Simulation summary

## low-density a-InGaZnO$_{4}$ (ρ = 4.75 g/cm³), O vacancy (charge +1; the missing O was bonded to 3 In; nearest metals In at 2.0 Å, In at 2.3 Å, In at 2.4 Å, Ga at 3.3 Å and Ga at 3.7 Å)
HSE results
remark: not checked against measurements; a learned potential made the glass
energy relative to the average of the two neighboring charge states (positive if this form is never stable): 0.89 eV